formula & system & functional & ionization potential (IP) [eV] \\
\hline
S3 Sb2 Sc2 Te3 & two-dimensional structure & SCAN & 5.2 \\
Br4 Na1 Sb1 & two-dimensional structure & HSE06 & 7.2 \\